DFT results

## triclinic AlGaCdSSe3 [P1, #1]
SevenNet-0 (machine-learned potential) results
G_VRH: 16.41 GPa
VRH Young's modulus: 41.70 GPa
isotropic Poisson ratio (VRH): 0.271
longitudinal wave velocity of the polycrystalline aggregate: 3.462 km s⁻¹
S-wave velocity of the polycrystalline material: 1.942 km s⁻¹
elastic-constant Debye temperature T_D: 217.0 K

## SrSn2 [P-3m1]
GGA-PBEsol results
D(E) averaged from about 0.2 eV below to about 0.2 eV above E_F: 0.119 states/eV per atom
G_VRH: 18.88 GPa
VRH Young's modulus: 48.56 GPa
elastic modulus C11: 76.04 GPa
elastic modulus C12: 31.24 GPa
elastic modulus C13: 24.76 GPa

## GaAs [P42/mnm]
Tersoff (force field) results
lowest optical phonon frequency at Γ (imaginary shown as negative): 28.65 cm-1

## NbRhIr2 [P4/mmm]
GGA-PBEsol results
bulk resistivity at room temperature: 7.8 μΩ cm